a-SiO2 (4.1 OH/nm²), reaction [CH3O3S]* + Ru(tmm)(CO)3 → [CH3O3S]Ru(tmm)(CO)2* + CO (Ru(tmm)(CO)3 = tricarbonyl(trimethylenemethane)ruthenium) at a full inhibitor layer of methanesulfonic acid (bound by MeSO3H + OH* → CH3SO3* + H2O; 3.4 per nm²), less one molecule per cell,, 1.45 nm² periodic slab model
functional: r2SCAN+rVV10
remark: an unconfirmed saddle; one patch of a glass that a learned potential made; the slab has a lower form
QTAIM charge of the reacting O atom at the transition state: -1.38 e
QTAIM charge of the reacting Ru atom at the transition state: 0.87 e
QTAIM charge of the reacting C atom at the transition state: 1.19 e